First-principles data

orthorhombic Cu4Sm3Ge4 (#71) was studied in r2SCAN meta-GGA, where its reflectance dip wavelength equals 580 nm and its dip reflectivity R_dip equals 44 %.
orthorhombic Ba2As2S5 (#29) was studied in r²SCAN+rVV10, where its Bader volume averaged over Ba sites equals 26.5 Å³, its Bader volume averaged over As sites equals 18.1 Å³ and its Bader volume averaged over S sites equals 29.8 Å³.
Within r²SCAN+rVV10, Sr6AsP2 (Pnnm) is found to have a volumetric mass density of 3.10 g/cm3.
Ti6In2Si (P-62m) was studied in r2SCAN meta-GGA, where its net spin moment equals 0.00 μB/atom.